Calculated properties

PBEsol run on Ni₅InP (P4/mmm, #123) finished: calculated band gap = 0.00 eV